First-principles data

diffusion of the pair of substitutional S and a vacancy on Ni sites along the coincidence interface of NiAl(110) with Ru(0001), CSL-type match of 8:15 surface cells, in-plane rotation 30°, Ru strain -0.2% and -2.2%
functional: r2SCAN
remark: this method missed its lab check; an idealized interface
E_segr vs the same defect in bulk NiAl (<0 = bound): -2.41 eV

diffusion of the Ni vacancy along the coincidence interface of NiAl(110) with N-terminated wurtzite AlN(000-1), domain-matched at 8:11 surface unit cells, 12.4° twist, AlN carrying strains of 3.7% and -2.7%
functional: r2SCAN
remark: this method missed its lab check; an idealized interface
E_segr vs the same defect in bulk NiAl (<0 = bound): -1.24 eV

diffusion of the Al self-interstitial along the coincidence interface of NiAl(110) with Ta-terminated WC-type TaN(0001), domain-matched at 13:20 surface unit cells, 16.1° twist, TaN carrying strains of 1.5% and -0.6%
functional: PBEsol
remark: the same calculation in r2SCAN missed its lab check; an idealized interface; the defect's lowest form includes an antisite, and might come apart
E_segr vs the same defect in bulk NiAl (<0 = bound): -3.49 eV

diffusion of the interstitial B along the Σ5 (310)[001] symmetric tilt grain boundary in CsCl-type NiAl
functional: RPBE
remark: not checked against measurements
E_segr vs the same defect in bulk NiAl (<0 = bound): -3.10 eV